First-principles data

thermal atomic layer deposition of iridium on Ir(111) from sequential pulses of (MeCp)Ir(cod), O2 and CH3OH, doses: 10 Pa for 2 s then 100 Pa for 10 s then 100 Pa for 10 s, with 5 s purges, cod: 1,5-cyclooctadiene / a mean-field microkinetic model on r2SCAN+rVV10//rev-vdW-DF2 (worse than guessing on published processes) (remark: this model missed its lab check; the model has no sink for the precursor's carbon, so any that stays limits growth; no growth of Ir; that may be false, as this functional puts deposition too far uphill) / net number of Ir atoms deposited per unit area per cycle at 400 °C: 0.00 atoms/nm²